First-principles data

Au(100) slab, initially bare, with S surface coverage of 11.9 atoms per square nanometre, reaction S(g) → S(surface), cell area 1.34 nm² by rev-vdW-DF2//r²SCAN+rVV10 (remark: r2SCAN+rVV10 missed its lab check; a rebuilt layer, which a real surface needn't reach) → mean differential reaction energy over the range from zero to this coverage -3.38 eV
α-cristobalite SiO2(101) with 4.9 single silanols per nm², band of the antisymmetric N-C stretch of CH3 bonded to N (mixed with the rock of CH3 bonded to N; the lower in wavenumber of 2 such; one mode per cell) at the reacting site after the step O-H* + HfCp(NMe2)3 → O-Hf(NMe2)3* + CpH, 1.6 nm² cell by rev-vdW-DF2 (remark: not checked against measurements; the product may have lower forms) → IR intensity per cell with the field normal to the surface 11 km/mol
zinc-blende GaP (F-43m), Mo on Ga's site, net spin 2 μB at charge +1 and 1 μB at charge 0 by DFT (r2SCAN) (remark: this method missed its lab check) → (+/0) thermodynamic transition level above the valence band edge 0.74 eV, (+/0) thermodynamic transition level below the conduction band edge 1.11 eV
amorphous mixed oxide of indium, gallium and zinc in the atomic proportions 2:1:3, In atom (bonded to 5 O; 3.01 Å from the defect) at interstitial H (charge -1; as H on metal; nearest metals In at 1.9 Å, In at 2.0 Å, In at 3.0 Å, Zn at 3.5 Å and Zn at 3.6 Å) by LAK on r²SCAN geometries (remark: such values missed their lab check, which had only other elements; a learned potential made the glass; usually not the lowest form at this charge; includes a lasting rearrangement of the glass; the sign means little, as η is near 1) → QCC C_Q for In-115 -196 MHz
reaction Mo(C6H6)2* → Mo(cyclo[CCHCHCHCHCH])(C6H6)* + H* on Si-terminated tetragonal MoSi2(112) precovered with 19.4 Mo per nm², A = 1.65 nm² by harmonic transition-state theory on RPBE//rev-vdW-DF2 (remark: the surface itself rearranges; an adsorbed state may be short-lived; the barrier may be far too high, as the path may not begin at the reactant's lowest pose; may be too fast, as any rise to the separated fragments isn't counted) → log10 of the forward rate constant in s⁻¹ at 200 °C -2.2, log10 of the forward rate constant in s⁻¹ at 300 °C 0.5, log10 of the forward rate constant in s⁻¹ at 400 °C 2.5
anatase TiO2, Be hopping between interstitial positions, path: the lowest for long-range travel, charge +2 by DFT (PBEsol) (remark: not checked against measurements) → ΔP_min, lowest principal value of the transition-state elastic dipole tensor less the orientational average of the ground-state one (P > 0 for expansion) -3.8 eV, ΔP_2 (ΔP_1 ≤ ΔP_2 ≤ ΔP_3), principal values of the saddle-point elastic dipole minus the orientation-averaged ground-state dipole, positive = expansive 1.2 eV, largest principal value of the saddle-point elastic dipole tensor relative to the orientationally averaged ground-state dipole tensor (positive for lattice expansion) 6.9 eV
Sb_2O≡Ga• centre near the interface of Al2O3 on Ga-terminated GaSb(001), 0.2 Å into the GaSb from interface 1, the upper cation-terminated (001) face of GaSb against Al2O3, total charge 0, reaction: Ga• + HF → Ga-F + H by RPBE (remark: one path at one site in one model; the released atom ends up bonded, not free; an end point may not be fully relaxed; the path dips below its end; the products have a lower arrangement; not checked against measurements) → FS energy referenced to the separated reactants, neutral dangling bond and gas-phase HF 0.62 eV
monoclinic ZrO2 (P21/c, #14), nearest-neighbor F_i–Ti_Zr pair, lowest-energy structure taken separately for each charge by DD-r²SCAN (remark: the supercell may bias an open shell's anisotropy; not checked against measurements) → biaxial strain coefficient of the formation energy ((001) plane, tensile strain positive) in charge state -2, Fermi energy at the valence-band maximum 18 meV/%, strain derivative of the defect formation energy under uniaxial tension along [100], charge state -2, Fermi level at the VBM -32 meV/%
bare (100) face of Al, one impact of a neutral 50 eV Ar atom, incidence: normal, aim offset: 0.1 Å from the highest Al, impact parameters: 0.10 Å (Al, top) and 1.90 Å (Al, 2.1 Å below top), slab: 0 K, depth origin: highest host atom (negative = above) by r²SCAN molecular dynamics (remark: the slab is thin for this impact; one trajectory, not a mean) → depth z of the projectile 31.5 fs into the simulation -0.65 Å, depth z of the projectile 61 fs into the simulation -0.07 Å, depth z of the projectile 146.3 fs into the simulation -0.04 Å, depth z of the projectile 196.9 fs into the simulation -1.25 Å, depth z of the projectile 215.8 fs into the simulation -1.87 Å, depth z of the projectile 253.5 fs into the simulation -3.16 Å
elementary step Rh(CH2CHCH2)(CO)2* → Rh(CH2CHCH2)(CO)* + CO* on Rh(111) in the presence of 7.9 preadsorbed CO per nm², A = 1.01 nm² by rev-vdW-DF2 (remark: this method missed its lab check on clean surfaces' barriers) → barrier height from the adsorbed reactant to the transition state 0.38 eV, E_TS − E(gas-phase reactant) -1.80 eV, transition-state energy relative to that on the clean surface, both referenced to the gas phase 1.21 eV
H-terminated AlN(0001) apart from the reaction site, reaction OH* + H* → H2O(g) (recombinative desorption) at two neighbouring top atoms (Al-OH and Al-H), H coverage of 3/4 monolayer, surface supercell of 1.00 nm² by transition-state theory on r²SCAN+rVV10 (remark: this method missed its lab check on barriers; a higher saddle may lie on the way; the products lie above the transition state) → common logarithm of the reaction rate constant over the barrier (s⁻¹) at T = 1100 °C 4.7, common logarithm of the reaction rate constant over the barrier (s⁻¹) at T = 1350 °C 6.0, common logarithm of the reaction rate constant over the barrier (s⁻¹) at T = 1600 °C 6.9
Y single atom on freestanding graphene with a one-hexagon pore whose 6 edge atoms are singly passivated by F by r²SCAN+rVV10 (remark: not checked against measurements; a trap on the path costs more to leave; leaving the opening costs more) → activation energy for penetration of the sheet from the site where it lands 0.29 eV
WCl5–Cl bond-breaking step WCl6* → WCl5* + Cl* on Si-terminated t-WSi2(112) with 3.2 N(CH3)2 nm⁻² preadsorbed, A = 1.24 nm² by rev-vdW-DF2 (remark: this method missed its lab check on clean surfaces' barriers; it may split as it lands) → barrier height from the adsorbed reactant to the transition state 0.08 eV
initially bare Mo(100), then modified (added N: 2.5 per nm²), recoil ejection of N from the surface, kick along the outward normal to the N atom, which has 5 N-Mo bonds to the surface and is outermost, 0.79 nm² cell at 0 K by DFT (r2SCAN) → mean nitrogen-molybdenum bond length to the surface before the kick 2.18 Å, initial Bader charge of the N recoil atom -1.32 e, mean Bader charge on the bonded Mo neighbors before the kick 0.31 e
HfO2(-111) (monoclinic, fluorinated surface, 18.3 F/nm²), reaction Hf(N2H4)2* + 4 F* → Hf vacancy + HfF4(N2H4)2(g) at a top Hf atom (originally bonded to 6 F; already out on the surface, 6.3 Å from its lattice site), for a reconstructed variant of the surface, lateral cell area 1.31 nm² by HSE06-D3(BJ)//r²SCAN+rVV10 (remark: not checked against measurements; the surface has many rebuilt forms, and lower ones may exist; the surface is metastable, as it has a lower form) → desorption energy of the volatile etch product 3.50 eV
Al(Me-amd)(CH3)2 adsorbed on Al/Cu-terminated η2-CuAl(001) (axes b < c < a), Me-amd: N,N'-dimethylacetamidinate by rev-vdW-DF2 (remark: this method missed its lab check) → adsorption energy ΔE_ads (exothermic negative) -1.91 eV, E_f (vs. Al(s), CH4(g), NH3(g), H2(g)) 2.68 eV
AlOF in amorphous form, ligand transfer F* + HCOOH → HCOO* + HF, which hands HCOO to a top Al atom (originally bonded to 4 F and 2 O), cell area 1.39 nm² by rev-vdW-DF2//r²SCAN+rVV10 (remark: not checked against measurements; one site of one small amorphous model; other bonds change too; the starting site has a lower form) → reactant adsorption energy before reaction (negative means binding) -1.86 eV, energy of reaction from the isolated reactants to the adsorbed products, without desorption -0.17 eV
Zn diffusion along the symmetric tilt grain boundary of hcp Ru with boundary plane (11-24) and tilt axis [1-100] by RPBE (remark: the same calculation in r2SCAN missed its lab check) → migration energy of the Zn–vacancy pair on Ru sites along [1-100] 1.58 eV, migration energy of the Zn–vacancy pair on Ru sites along [22-4-3] 1.62 eV, migration activation energy E_m of interstitial(cy) Zn parallel to [1-100] 1.97 eV, migration activation energy E_m of interstitial(cy) Zn parallel to [22-4-3] 1.67 eV
zircon-type HfSiO4, Ti_Hf, charge -1, spin 1/2, about D2d symmetry, nucleus: O with 1 Si at 1.63 Å and 2 Hf at 2.11 to 2.25 Å, 4.35 Å from the atom with the most spin, mean of 8 alike by hybrid DFT (HSE06) (remark: the sign means little, as η is near 1) → C_Q(¹⁷O) -2.84 MHz, asymmetry of the EFG tensor 0.93
aqueous-phase reaction between H2O and SiH2(OH)(SiH3) forming SiH(OH)2(SiH3) and H2, undissociated solutes at 1 mol L⁻¹ in pure water, no explicit solvent molecules by ωB97M-V/C-PCM//B3LYP-D4 (remark: checked against only a few measurements) → free-energy change ΔG from reactants to products at 25 °C -85.9 kJ/mol
reaction Ni(tmeda)Cl2* → NiCl2* + tmeda* on Ni/Si-terminated NiSi(111) precovered with 5.2 Cl per nm², 1.54 nm² cell, tmeda: tetramethylethylenediamine by harmonic transition-state theory on r²SCAN+rVV10//rev-vdW-DF2 (remark: the same calculation in rev-vdW-DF2 missed its lab check on clean surfaces' barriers; the layer rearranges into a higher form than its reference, and a lower one may exist; the search may have missed a lower arrangement of the layer; the path may rise further; any barrier to entering the layer is left out; only an estimate, as no saddle converged; may be too fast, as any rise to the separated fragments isn't counted; may be bound too weakly, as this method favours another spin) → decadic logarithm of the reactive sticking coefficient at 300 °C in the absence of blocking by the layer 0.0
α-Al2O3 (R-3c, #167), nearest-neighbor Zr_Al–La_Al pair, charge 0, spin 1/2, about C3 symmetry, nucleus: La with 9 O at 2.15 to 2.95 Å, part of the defect, 3.04 Å from the atom with the most spin by DD-PBE0 on HSE06 geometries (remark: hardly checked against measurements for such a metal; the isotropic part lacks core polarization) → ¹³⁹La Fermi contact hyperfine coupling 0.92 MHz, anisotropic HF constant b of ¹³⁹La (defined by A∥ = a + 2b) 3.40 MHz
single N atom inserted into amorphous Ta50C25N25, multi-cell average, minimum-energy site by DFT (r2SCAN) (remark: a most stable site has a host atom moved to another place, and a lower one may have been missed; a learned potential made the glass) → nearest-neighbour distance of N 2.04 Å, nitrogen coordination number 5
unsupported (-111) nanosheet comprising 6 cationic layers of m-HfO2 (P21/c), each face with 2 H2O taken up, 2 La-for-Hf substitution plus 1 O vacancy per 44 Å² cell, dopants at the surface by r²SCAN on r²SCAN+rVV10 geometries (remark: not checked against measurements; includes a lasting rearrangement of the host; sensitive to the arrangement of H) → change in E_vac(dopant side) − E_vac(far side) due to doping -0.30 eV
elementary step IrCl(CO)3* → IrCl(CO)2* + CO* over Ir(111) in the presence of 5.8 preadsorbed NH species per nm², A = 1.03 nm² by rev-vdW-DF2 (remark: the layer rearranges into a higher form than its reference, and a lower one may exist) → d(Ir–C) at the transition state for the bond being cleaved 2.69 Å, ν_imag of the transition state (magnitude, slab frozen) 145 1/cm, net atomic Bader charges summed over the adsorbate in the transition state -0.78 e, zero-point energy contribution to the forward activation barrier -0.02 eV
(001) silicon with Hf0.5Zr0.5O2 over an interlayer of SiO2, O vacancy (charge +2; 1.7 Å into the amorphous SiO2 from the SiO2/Hf0.5Zr0.5O2 interface nearest the channel's lower face; nearest its centre are O at 2.4 Å, Si at 2.5 Å and O at 2.6 Å) in a stack by PBEsol on HSE06 geometries (remark: atoms' shifts narrowly missed their lab check; one small model of the interface) → defect-induced O 1s BE shift in the initial-state approximation (one atom, 2.4 Å from the defect center) 0.93 eV, defect-induced Si 2p BE shift in the initial-state approximation (one atom, 2.5 Å from the defect center) 0.86 eV, defect-induced initial-state O 1s binding-energy shift for one atom 2.6 Å from the defect center (lower-valued of 2 site types at that distance) 0.49 eV, initial-state O 1s core-electron binding energy shift (ΔCEBE) induced by the defect on one atom lying 2.6 Å from its centre, the higher in value of 2 classes at that radius 0.85 eV, defect-induced Si 2p BE shift in the initial-state approximation (one atom, 2.6 Å from the defect center) 0.40 eV, defect-induced O 1s BE shift in the initial-state approximation (one atom, 2.7 Å from the defect center) 0.54 eV
zinc-blende GaAs (F-43m), B on Ga's site next to Cu on Ga's site, charge 0, atom: B with 4 As at 2.13 to 2.18 Å, part of the defect by PBEsol ΔSCF on r²SCAN geometries (remark: such values missed their lab check, which had only other elements; the ground state's spin is unsure; one k-point can split like atoms by about 0.3 eV; less sure, as charge may have moved towards the hole) → B 1s core-level shift with respect to B_Ga in the 0 charge state -0.21 eV
the gas-phase ion-pair formation e⁻ + GeCl3(OEt) → GeCl2(OEt)⁺ + Cl⁻ + e⁻ by CCSD(T)//ωB97X-D3(BJ) (remark: not checked against measurements) → thermochemical threshold at 0 K 8.27 eV
reaction Al(hfac)* → Al* + hfac* on Al-terminated θ-CuAl2(001) precovered with 8.2 F per nm², 1.83 nm² cell, hfac: hexafluoroacetylacetonate by harmonic transition-state theory on optB88-vdW//rev-vdW-DF2 (remark: the same calculation in rev-vdW-DF2 missed its lab check on clean surfaces' barriers; the surface itself rearranges; the layer rearranges into a lower form than its reference; an adsorbed state may be short-lived; the barrier may be too high, as the path starts above the reactants' lowest state; the layer rearranges into a higher form than its reference, and a lower one may exist; may include a further rebuilding of the surface) → log10(k_rev/s⁻¹) at 300 °C, per site at unit coverages 0.9
SiO2 on Si(111), Si atom (bonded to 4 Si at 2.36 to 2.42 Å; 2.4 Å from the defect's centre; 1.5 Å into the Si from the interface) at a Si vacancy (charge -1; spin moment 1 μB; 0.9 Å into the Si from the interface) in a stack by PBEsol ΔSCF on HSE06 geometries (remark: atoms' shifts narrowly missed their lab check; one small model of the interface; the mean of any spin-split line; the carrier is trapped on other atoms nearby; the frozen core made Si's shifts 12% too large in test molecules) → Si 2p binding energy minus its mean over interior atoms of the silicon without the defect -0.47 eV
amorphous In-Ga-Zn oxide (In:Ga:Zn = 1:1:2), Zn atom (neighbours O at 1.96, 1.98 and 2.03 Å; H at 1.73 Å; nearest metal Ga at 2.75 Å; 1.73 Å from the defect) at interstitial H (charge -1; as H on metal; nearest metals Zn at 1.7 Å, In at 2.0 Å, In at 2.8 Å, Zn at 3.1 Å and Ga at 3.4 Å) by DFT (r2SCAN) (remark: not checked against measurements; a learned potential made the glass; usually not the lowest form at this charge; without the cell's charged background, about 0.2 eV higher per unit of positive charge; with the core hole its sign may differ) → initial-state ΔBE(Zn 1s) vs. the Zn mean in the defect-free film 0.23 eV, change in the atom's initial-state Zn 1s binding energy on introducing the defect 0.09 eV
wurtzite ZnO, S_O, charge +1, spin 1/2, about C1 symmetry, nucleus: Zn with 3 O at 1.95 to 1.96 Å and 1 S at 2.26 Å, 2.26 Å from the atom with the most spin by hybrid DFT (HSE06) (remark: this charge is never the stable one; not fully relaxed; probably depends on the cell's size; sensitive to the k-mesh) → C_Q(⁶⁷Zn) 13.1 MHz, asymmetry of the EFG tensor 0.09, Voronoi spin population of the atom 0.005 electrons, local s-channel spin population (PAW-sphere projection) -0.002 electrons, p-projected spin magnetization within the atom's PAW sphere -0.003 electrons, d-orbital spin population in the atom's PAW sphere 0.010 electrons